According to r2SCAN+rVV10, a V_S (q = 0) center in Li2Pb2S3 (#164) (S-rich) has a formation enthalpy of 2.27 eV.

At the mBJ level, ZnBeSi2N4 (#4) shows a theoretical mBJ band gap indirectness (E_dir − Eg) of 0.20 eV.